Y11Mg9Cu4 intermetallic in Cmmm was studied in r²SCAN, where its states at the Fermi level equals 0.83 per eV per atom.